First-principles data

VASP (PBE, half hole) predicts that H3C–Si(O)(O)–Si–H dimers at +0.5% strain has a Si 2p chemical shift for the left atom of 2.38 eV and a Si 2p binding energy shift of the right atom of 0.42 eV.
r²SCAN ΔSCF with a full core hole predicts that the Si–O–Si(O) dimer capped with HO (left) and OCH3 (right) at −1% applied strain has a Si 2p chemical shift for the left atom of 1.66 eV and a Si 2p binding energy shift of the right atom of 2.08 eV.
Quantum ESPRESSO (PBE, equivalent core) predicts that the −0.5% strained H-Si-Si(O)(O)-OCH3 dimer structure has a Si 2p chemical shift for the left atom of 0.44 eV and a Si 2p binding energy shift of the right atom of 3.03 eV.
VASP (PBE, half hole) gives a surface of HO–Si–O–Si(NH)–F dimers (strain ε = −1%) a Si 2p chemical shift for the left atom of 1.80 eV and a Si 2p binding energy shift of the right atom of 2.03 eV.
r²SCAN ΔSCF with a full core hole gives the Cl–Si–Si–Cl surface dimer under +1% strain a Si 2p chemical shift for the left atom of 0.76 eV and a Si 2p binding energy shift of the right atom of 0.76 eV.
Quantum ESPRESSO (PBE, equivalent core) gives a +1% strained surface of F–Si–CH2–Si–CH3 dimers a Si 2p chemical shift for the left atom of 1.25 eV and a Si 2p binding energy shift of the right atom of 0.56 eV.
VASP (PBE, half hole) gives the dimerized surface of H3CO–Si–Si–Br units strained by +1.5% a Si 2p chemical shift for the left atom of 0.75 eV and a Si 2p binding energy shift of the right atom of 0.59 eV.
r²SCAN ΔSCF with a full core hole predicts that HS–Si–NH–Si(O)–PH2 dimers at −0.5% strain has a Si 2p chemical shift for the left atom of 1.20 eV and a Si 2p binding energy shift of the right atom of 1.40 eV.
VASP (PBE, half hole) gives the F/H-terminated Si surface made up of F-Si-Si-H dimers a Si 2p chemical shift for the left atom of 1.08 eV and a Si 2p binding energy shift of the right atom of 0.19 eV.
VASP (PBE, half hole) gives H2N–Si–Si–NH2 dimers a Si 2p chemical shift for the left atom of 0.69 eV and a Si 2p binding energy shift of the right atom of 0.63 eV.
VASP (PBE, half hole) gives HO–Si–Si–H dimers at +1.5% strain a Si 2p chemical shift for the left atom of 0.90 eV.
VASP (PBE, initial state) gives H3C–Si–O–Si(O)–CH3 dimers at +1.5% strain a Si 2p chemical shift for the left atom of 0.39 eV and a Si 2p binding energy shift of the right atom of 0.46 eV.